formula & symmetry & theory & optical dielectric constant (real part, 633 nm) & absorptive part ε2 of the complex permittivity for 633 nm light \\
\hline
orthorhombic PrCoAl4 & Pmma, #51 & r²SCAN & 2.3 & 24 \\